Computed values

## L12 Cu3Pd in Pm-3m, No. 221
BEEF-vdW results
remark: doubtful
mean Fermi velocity: 6.663 10⁵ m/s

## CuYP2 in I-4m2, No. 119
LDA results
remark: doubtful
mean Fermi velocity: 4.659 10⁵ m/s

## Ti3Si in Pm-3m, No. 221
MS-B86bl results
remark: doubtful
mean Fermi velocity: 2.142 10⁵ m/s

## MoGeO2 in R-3m, No. 166, -1% uniaxial strain along [11-20]
PBEsol results
mean Fermi velocity: 6.232 10⁵ m/s
energy relative to the unstrained cell: 0.644 meV/atom
uniaxial stress, positive in tension: -2.047 GPa

## Rh3Cu in P4/mmm, on the lattice of Ag3Cu
r2SCAN results
remark: doubtful
mean Fermi velocity: 3.290 10⁵ m/s

## GaZn2 in P-3m1, No. 164
rSCAN results
mean Fermi velocity: 12.74 10⁵ m/s

## AgRhSr2 in P4/mmm, No. 123
LDA results
mean Fermi velocity: 5.160 10⁵ m/s

## Pd2AuIn in P4/mmm
LDA results
remark: doubtful
mean Fermi velocity: 5.377 10⁵ m/s

## GaAuYHg in F-43m, No. 216
rSCAN results
remark: doubtful
mean Fermi velocity: 9.246 10⁵ m/s

## InSb in P4/nmm, No. 129
vdW-DF3-opt1 results
remark: doubtful
mean Fermi velocity: 6.155 10⁵ m/s

## AlAg2Cu in I4/mmm, No. 139
TM results
remark: doubtful
mean Fermi velocity: 11.89 10⁵ m/s

## CoSnGe in F-43m, No. 216
PBEsol results
remark: doubtful
mean Fermi velocity: 5.881 10⁵ m/s

## Zn3Ge in Pm-3m, No. 221
WC results
remark: doubtful
mean Fermi velocity: 12.47 10⁵ m/s

## W3Nb in Immm, No. 71
PBEsol results
remark: doubtful
mean Fermi velocity: 7.827 10⁵ m/s

## Pt2MgGa in P4/mmm, on the lattice of Pt2AgGa
LAK results
remark: doubtful
mean Fermi velocity: 9.518 10⁵ m/s

## Cu2NiMo in P4mm, No. 99
LDA results
mean Fermi velocity: 3.780 10⁵ m/s